With r2SCAN, we obtain for BaCaZnN2 (I4mm) a volume of 20 Å³ per atom.
With HSE06, we obtain for Al6Ag6YLa2 (Fmmm, orthorhombic) a volume of 21 Å³ per atom.
Calculations on Bi2SrO4 (C2/m, monoclinic) with rev-vdW-DF2 yield a volume of 18 Å³ per atom.
With PBEsol, we obtain for Pb3SnCo8Mn4 (Pm-3m, cubic) a volume of 13 Å³ per atom.